Calculations on Sn on Bi's site in LuBi3O6 (space group R-3) with r²SCAN with HSE06 band edges yield a charge-state transition level (+1/-1) referenced to the VBM of 2.38 eV and a charge-state transition level (+1/-1) under the CBM of 1.07 eV. Calculations on the (101) surface of MgP2 (space group P4_32_12) (MgP-terminated, with P beneath, from the bulk band edges) with DFT-HSE06 yield an ionisation energy of 5.57 eV. Calculations on a random solid solution of Cu3AsS2.5Se1.5 (space group I-42m) with DFT-r2SCAN yield a V/N of 19.3 A^3/atom. With RPA+ on r²SCAN's orbitals, we obtain for copper hopping between interstitial positions in ordered zincblende Si0.5Ge0.5 (net charge 0, unpaired electrons: 1) (remark: At the lowest form or the saddle a carrier is only weakly bound, and spreads over much of the supercell; The lowest form's or the saddle's largest moves, in the smaller cell and then in HSE06, add up to over 0.8 Å, so HSE06's value is less sure; r2SCAN's gap at that k-point is only 0.16 eV in one structure, and the RPA is unsure at small gaps; The program warned of lost_moment) an activation energy for 3D migration of 0.32 eV.